Computed values

Task: estimate the vdW-DF3-opt2 result for Ca1 Ga2 Pt2 (P4/nmm, tetragonal) (remark: doubtful: it includes the strain energy of another functional's geometry).
Answer: formation energy -0.9 eV per atom

Q: What does PBEsol give for MgPt4Ni4 (I4/mmm)?
A: The formation energy is -0.2 eV per atom.

Task: estimate the PBEsol result for Al3 C4 Nb8 Ru1 (Imm2, orthorhombic).
Answer: formation energy -0.5 eV per atom

Task: estimate the rev-vdW-DF2 result for Al3 Rh2 (P3̄m1, trigonal) (remark: doubtful: it includes the strain energy of another functional's geometry).
Answer: formation energy -0.8 eV per atom